DFT results

At the r2SCAN level, a (0001) slab of rhombohedral Ba₃(BO₃)₂ (barium orthoborate) (#167) shows an IP of 3.93 eV.

At the r2SCAN+rVV10 level, the (110) tetragonal Al₂SiTe surface (#122) shows an IP of 5.15 eV.

At the r2SCAN+rVV10 level, the (010) alpha-dibismuth trimolybdenum dodecaoxide surface shows an IP of 7.74 eV.

According to r2SCAN+U, the (001) monoclinic Cu₂NiCl₆ surface (#12) has an IP of 7.19 eV.

At the r2SCAN+rVV10 level, the (102) surface of AgCuI2 (I-42d) shows an IP of 5.42 eV.

According to r2SCAN, a (011̄2) slab of rhombohedral SnP₂O₇ (tin(IV) pyrophosphate) (#148) has an IP of 8.34 eV.

According to r2SCAN+rVV10, the (001) monoclinic Bi₂Sb₂TeSe₅ surface (#11) has an IP of 5.73 eV.

At the r2SCAN level, the (02-21) surface of Sr2Mg3ZnP4 (P-3m1) shows an IP of 3.93 eV.

At the r2SCAN level, the (100) monoclinic SnGe surface (#12) shows an IP of 4.67 eV.

When SiO2 (amorphous) is measured, the ionisation energy is 9.4 eV. According to r2SCAN, the (310) surface of SiO2 (I-42d) has an IP of 7.63 eV.

At the r2SCAN+rVV10 level, the (010) orthorhombic CsNdHgPo₃ surface (#63) (remark: 4f levels left out) shows an IP of 2.87 eV.

At the r2SCAN+rVV10 level, a (101) slab of orthorhombic CoBr₂ (cobalt(II) bromide) (#62) shows an IP of 6.31 eV.

According to r2SCAN, a (0001) slab of hexagonal LiZnP (lithium zinc phosphide) (#194) has an IP of 3.54 eV.

At the r2SCAN level, the (100) surface of SnNbO3F (P21/c) shows an IP of 6.49 eV.

At the r2SCAN level, the (101) surface of BaSb2Te4 (Pnma) shows an IP of 5.04 eV.

According to r2SCAN, the (011̄1) trigonal SrMg₂Sb₂ surface (#164) has an IP of 4.01 eV.

According to r2SCAN, the (110) chalcopyrite zinc silicon phosphide surface (#122) has an IP of 5.79 eV.

At the r2SCAN level, the (111) monoclinic Li₄Hg₂O₃ surface (#12) shows an IP of 4.81 eV.

At the r2SCAN+rVV10 level, the (001) surface of BaV2S5 (Pmmn) shows an IP of 4.91 eV.

According to r2SCAN+U+rVV10, a (112̄0) slab of rhombohedral K₄MnCl₆ (potassium hexachloromanganate(II)) (#167) has an IP of 5.46 eV.

At the r2SCAN level, the (11-20) surface of HgGaAsTe (P3m1) shows an IP of 4.89 eV.

According to r2SCAN+rVV10, the (111) vacancy-ordered double perovskite cesium hexabromostannate surface has an IP of 6.52 eV.

According to r2SCAN+U+rVV10, the (011̄2) rhombohedral Cu₂MoO₄ surface (#148) has an IP of 5.79 eV.

According to r2SCAN+rVV10, the (001) tetragonal Ag₂HgGeTe₄ surface (#121) has an IP of 5.06 eV.